SiGe (Pm, No. 6)
functional: PBE
lattice constant a: 6.508 Å
lattice constant b: 3.943 Å
lattice constant c: 6.829 Å
density: 3.817 g/cm³
mean distance to the nearest neighbour: 2.404 Å
β of the conventional cell: 90.02 °